First-principles data

* Ni atom dissolved interstitially in amorphous AlN, εF = Eg/2, referenced to the VBM: DD-PBE0 on r²SCAN geometries (remark: not checked against measurements; a learned potential made the glass) most stable charge state 1 e